DFT results

Formula  Symmetry  Case  Theory  Cell volume per atom [Å³/atom]
hexagonal Co3Si  No. 194  -1.2% [0001] uniaxial strain  GGA-PBEsol  10.0